{"compound": "the gas-phase reaction TeHBr → TeH + Br", "method": "a collision-limit estimate on r2SCAN-D4//PBE0-D3(BJ)", "remark": "not checked against measurements; spin-orbit coupling is treated only roughly", "log10 of an upper bound on the high-pressure rate constant in s⁻¹ (200 °C)": -7.3, "log10 of an upper bound on the high-pressure rate constant in s⁻¹ (300 °C)": -3.4, "log10 of an upper bound on the high-pressure rate constant in s⁻¹ (400 °C)": -0.6}
{"compound": "gas-phase reaction SbMe2F → SbMe2 + F", "method": "a collision-limit estimate on CCSD(T)//PBE0-D3(BJ)", "remark": "not checked against measurements", "log10 of an upper bound on the high-pressure rate constant in s⁻¹ (200 °C)": -33.0, "log10 of an upper bound on the high-pressure rate constant in s⁻¹ (300 °C)": -24.3, "log10 of an upper bound on the high-pressure rate constant in s⁻¹ (400 °C)": -18.2}
{"compound": "gas-phase reaction Zr(NH2)(NMe2)3 → Zr(NH2)(NMe2)2 + NMe2", "method": "a collision-limit estimate on r2SCAN-D4//PBE0-D3(BJ)", "remark": "not checked against measurements", "log10 of an upper bound on the high-pressure rate constant in s⁻¹ (200 °C)": -17.9, "log10 of an upper bound on the high-pressure rate constant in s⁻¹ (300 °C)": -11.5, "log10 of an upper bound on the high-pressure rate constant in s⁻¹ (400 °C)": -7.0}
{"compound": "gas-phase reaction Mo(cod)(CO)4 → Mo(CO)4 + cod", "system": "cod: 1,5-cyclooctadiene", "method": "a collision-limit estimate on r2SCAN-D4//PBE0-D3(BJ)", "remark": "not checked against measurements", "log10 of an upper bound on the high-pressure rate constant in s⁻¹ (200 °C)": -3.7, "log10 of an upper bound on the high-pressure rate constant in s⁻¹ (300 °C)": 0.5, "log10 of an upper bound on the high-pressure rate constant in s⁻¹ (400 °C)": 3.5}